AgHI [C2/m, no. 12]; r²SCAN+rVV10 shifted to the HSE06 gap; refractive index n_b at 589 nm 2.10; index of refraction at 589 nm approximately perpendicular to the bc-plane 2.11; index of refraction at 589 nm for light polarized 4° from the c-axis 2.17